First-principles data

## CdGeN2 (cadmium germanium nitride) (P3m1, #156), (11-20)-oriented surface, d_slab = 8.2 Å
WC results
CBM depth below vacuum: 4.86 eV

## PtS2, neutral S-on-Pt antisite in a sheet, under +2% of biaxial strain in its plane, 36-atom cell
DFT-PBEsol results
CBM depth below vacuum: 4.81 eV

## N2 O1 Ti2 (Cmc21, #36), (010)-oriented surface, d_slab = 6.1 Å
PBEsol+U results
CBM depth below vacuum: 2.10 eV

## Bi1 Sb1 Se1 Te2 (C2/m, #12), 2D sheet, number of layers: 2
r²SCAN+rVV10 results
CBM depth below vacuum: 4.44 eV

## ordered In0.5Ga0.5As (P3m1, #156), (11-20)-oriented surface, d_slab = 6.3 Å
DFT-PBE results
CBM depth below vacuum: 4.33 eV

## ordered Ge0.5Si0.5O2 (C2221, #20), (110)-oriented surface, d_slab = 5.1 Å
DFT-PBE results
CBM depth below vacuum: 4.24 eV

## S1 Se1 Sn1, 2D sheet
DFT-HSE06 results
remark: doubtful
CBM depth below vacuum: 4.88 eV

## AlAs (aluminium arsenide), thin (10-10)-oriented layer, ≈14-Å-thick layer
DFT-HSE06 results
CBM depth below vacuum: 3.65 eV

## ordered Ta0.5Nb0.5As0.5P0.5 (Imm2, #44), (010)-oriented surface, d_slab = 3.4 Å
DFT-PBE results
CBM depth below vacuum: 4.84 eV

## B1 Ca1 Ge1 P1, thin (100)-oriented layer, thickness ≈ 8 Å, indices referred to the ordered cell, Zr substituted for the outermost Ge
DFT-PBE results
CBM depth below vacuum: 2.98 eV

## wurtzite AlSb (P63mc), (11-20) surface, 4.4 Å film
PBE+D3 results
CBM depth below vacuum: 3.76 eV
experiment: AlSb (cubic, F-43m): electron affinity = 3.6 eV

## Rb2LiRhCl6 (P-3m1), (10-10) surface, 6.0 Å film
PBE0@PBE results
CBM depth below vacuum: 2.58 eV

## GeO2 (P43212), (100) surface, 7.5 Å film
DFT-HSE06 results
CBM depth below vacuum: 4.48 eV

## ZnO (zinc monoxide), thin (10-10)-oriented layer, ~14 Å thick, outermost Zn replaced by Cd
HSE06@PBE results
CBM depth below vacuum: 4.45 eV

## Ca1 Ga1 Ge1 H1 (P3m1, #156), (11-20)-oriented surface, d_slab = 6.2 Å
DFT-r2SCAN results
CBM depth below vacuum: 3.73 eV

## ordered In0.5Al0.5N (R3m, #160), (11-20)-oriented surface, d_slab = 5.0 Å
DFT-PBEsol results
CBM depth below vacuum: 4.45 eV

## Ge1 Pb1 Se4 Sn2, 2D sheet
HSEsol results
remark: doubtful
CBM depth below vacuum: 3.18 eV

## InGaSb2 (P3m1), (11-20) surface, 4.5 Å film
DFT-HSE06 results
CBM depth below vacuum: 3.52 eV

## InAlO3 (P63/mmc), (10-10) surface, 5.6 Å film
DFT-PBEsol results
CBM depth below vacuum: 4.53 eV

## Al3In3Se4S2, sheet
DFT-r2SCAN results
remark: doubtful
CBM depth below vacuum: 3.95 eV

## wurtzite cadmium(II) telluride, (11-20)-oriented surface, d_slab = 7.0 Å
PBE+D3(BJ) results
CBM depth below vacuum: 3.73 eV
experiment: CdTe (zinc blende, F-43m): electron affinity = 4.3 eV

## ordered LiTa0.5Nb0.5O3 (R-3, #148), (11-20)-oriented surface, d_slab = 10.3 Å
vdW-DF-C09 results
CBM depth below vacuum: 3.81 eV

## Janus PtSSe, 2D sheet, number of layers: 2
PBE+D3(BJ) results
remark: doubtful
CBM depth below vacuum: 4.24 eV

## rocksalt rubidium fluoride (Fm-3m, #225), (001)-oriented surface, d_slab = 14.0 Å
DFT-PBEsol results
CBM depth below vacuum: 0.73 eV

## As1 Cd1 (Pbca, #61), (010)-oriented surface, d_slab = 11.7 Å
HSE06@PBE results
CBM depth below vacuum: 4.04 eV

## BAs (P63/mmc), sheet, 2 layers
DFT-r2SCAN results
CBM depth below vacuum: 4.67 eV

## SnGeO4 (P21/c), (010) surface, 9.4 Å film
DFT-r2SCAN results
CBM depth below vacuum: 6.44 eV

## I8 Pb3 Sn1 (P2/m, #10), 2D sheet, number of layers: 2
PBE+D3 results
CBM depth below vacuum: 3.86 eV

## ordered ZnSe0.5Te0.5 (P3m1, #156), (11-20)-oriented surface, d_slab = 8.3 Å
DFT-PBEsol results
CBM depth below vacuum: 3.58 eV

## WZ indium monophosphide, (10-10)-oriented surface, d_slab = 7.3 Å
HSE03 results
CBM depth below vacuum: 3.80 eV
experiment: InP (F-43m): electron affinity = 4.4 eV (approximate value)

## monoclinic caustic soda, (010)-oriented surface, d_slab = 10.1 Å
DFT-PBE results
CBM depth below vacuum: 1.36 eV

## R8 germanium (R-3, #148), (11-20)-oriented surface, slab thickness 7.5 Å, H-passivated
DFT (LDA) results
CBM depth below vacuum: 3.89 eV